At the r2SCAN+D3(BJ)+SOC level, C8H6N2O2Te4 (P-1) (+3% biaxial strain in the (010) plane) (remark: doubtful: the gap is so narrow that the bands may be crossed or inverted) shows a calculated band gap of 0.1 eV.